First-principles data

PBEsol+U gives a sheet of VCrO2Cl2 (Pmm2) (1 layer) a net moment of 0.83 μB per atom.
As measured, Ag (Fm-3m) has a work function of 4.6 eV (electrode layer, UPS). WC gives a (0001)-oriented hcp silver surface (P6_3/mmc) (9.5 Å thick) (remark: doubtful: the k-mesh, or the interpolation on it, may be too coarse) a work function of 4.54 eV.